First-principles data

We ran DFT (r2SCAN) on Fe2Pd3Pt4 (space group C2/m) and found that its DOS(EF) is 0.71 per eV per atom.
When orthorhombic Fe4NiPt (space group Pmmm) is calculated with DFT (r2SCAN), the DOS(EF) is 0.57 per eV per atom.
When hexagonal Sc6FeSn2 (space group P-62m) is calculated with DFT (r2SCAN), the DOS(EF) is 0.28 per eV per atom.
We ran DFT (r2SCAN) on Ba6Sr3In (space group P21/m) and found that its DOS(EF) is 0.71 per eV per atom.
We ran DFT (r2SCAN) on trigonal BaLaMg2In2 (space group P-3m1) and found that its DOS(EF) is 0.40 per eV per atom.
When monoclinic Zr2Co2Ni (space group C2/c) is calculated with DFT (r2SCAN), the DOS(EF) is 0.84 per eV per atom.
When monoclinic Cu2GeTe3 (space group Cc) is calculated with r²SCAN+rVV10, the DOS(EF) is 0.067 per eV per atom.
We ran r²SCAN+rVV10 on monoclinic SrNiBi2 (space group C2/m) and found that its DOS(EF) is 0.59 per eV per atom.
We ran DFT (r2SCAN) on monoclinic Zn8GaAl2 (space group C2/m) and found that its DOS(EF) is 0.28 per eV per atom.
When orthorhombic CeYbS3 (space group Cmcm) is calculated with DFT (r2SCAN), the DOS(EF) is 1.59 per eV per atom.
We ran DFT (r2SCAN) on CoNi5Ir6 (space group Immm) and found that its DOS(EF) is 0.81 per eV per atom.
When Cs4Ag3CaF12 (space group Im-3m) is calculated with DFT (r2SCAN), the DOS(EF) is 0.13 per eV per atom.
When tetragonal HfVGe (space group I4/mmm) is calculated with DFT (r2SCAN), the DOS(EF) is 0.33 per eV per atom.
We ran DFT (r2SCAN) on orthorhombic CaPtIn (space group Pnma) and found that its DOS(EF) is 0.42 per eV per atom.
We ran DFT (r2SCAN) on monoclinic Nb3AuSn (space group P2_1/m) and found that its DOS(EF) is 0.54 per eV per atom.
We ran DFT (r2SCAN) on EuRuOsP2 (space group I-4m2) and found that its DOS(EF) is 0.45 per eV per atom.